crystal	space group	theory	remark	magnetic moment per atom [μ_B/atom]
hexagonal LaPt₃Be₂	P6/mmm	DFT-PBEsol	-	0.00
monoclinic Mn₃(AsO₄)₂	P2₁/c	DFT-HSE06	the magnetic order is undecided	0.38